In2Hf2O7 [C2/m, #12] was studied in DFT (PBEsol), where its formation energy equals -2.6 eV/atom.

Mn3Ge [Pm-3m, #221] was studied in DFT (PBEsol), where its formation energy equals -0.1 eV/atom.

Within optB88-vdW, LaPt5 [P6/mmm, #191] is found to have a formation energy of -0.8 eV/atom.

Within DFT (PBE), Ge3As4 [P31c] (remark: doubtful: it includes the strain energy of another functional's geometry) is found to have a formation energy of 0.1 eV/atom.

Within DFT (PBE), SnO2 [P3121, #152] (remark: doubtful: it includes the strain energy of another functional's geometry) is found to have a formation energy of -1.3 eV/atom. Experimentally, SnO2 (tetragonal, P42/mnm) has a formation enthalpy of -580.7 kJ/mol, or -2.006 eV/atom (298 K).

CoNi4Si10 [Immm, #71] was studied in DFT (PBE), where its formation energy equals -0.4 eV/atom.

ordered Ge0.5Si0.5O2 [I41md, #109] was studied in r2SCAN meta-GGA, where its formation energy equals -2.4 eV/atom.

Within DFT (PBE), PtNiGeSi [Pmn21, #31] (remark: doubtful: it includes the strain energy of another functional's geometry) is found to have a formation energy of -0.4 eV/atom.

Within PET-OMat-S (machine-learned potential), Al3Ga2P3As2 [Cm, #8] is found to have a formation energy of -0.5 eV/atom.

Within r2SCAN meta-GGA, Ba4Y2ScInSe10 [Cm, #8] is found to have a formation energy of -2.1 eV/atom.

Within DFT (PBEsol), Cr2ReMoO12 [Pm, #6] (remark: doubtful: it includes the strain energy of another functional's geometry) is found to have a formation energy of -1.6 eV/atom.

PtSn4 [Ccce, #68] was studied in PET-OMat-S (machine-learned potential), where its formation energy equals -0.3 eV/atom.

FeAlO2Cl2 [Pmm2] was studied in rev-vdW-DF2 (remark: not the ground state), where its formation energy equals -1.8 eV/atom.

BaSrPb2O6 [Imm2, #44] was studied in revPBE, where its formation energy equals -1.5 eV/atom.

Within PET-OMat-S (machine-learned potential), MgIn2Sn [Cmmm, #65] is found to have a formation energy of -0.1 eV/atom.

Within PET-OMat-S (machine-learned potential), ordered Al0.5Ga0.5H3 [Imma, #74] is found to have a formation energy of 0.1 eV/atom.